Simulation summary

crystal & space group & method & result \\
\hline
Pd2 Si1 Sr2 & C2/c, no. 15 & r2SCAN meta-GGA & quadrupole coupling size (Pd) 220 MHz; highest NQR line (Pd) 64.1 MHz; field gradient Vzz (Si) -1.35 ×10²¹ V/m²; field gradient's asymmetry (Si) 0.12 \\
Cd1 Ga2 In1 Sr1 & I-4m2, no. 119 & r2SCAN meta-GGA & quadrupole coupling size (Ga) 7.45 MHz; highest NQR line (Ga) 4.01 MHz \\